Crystal	Symmetry	Theory	N-type doping limit below the conduction-band bottom [eV]	P-type doping limit above the valence-band top [eV]
trigonal WBSe3	P-3m1, trigonal	the study of doping limits (r2SCAN+rVV10, against HSE06's band edges)	-0.85	-2.92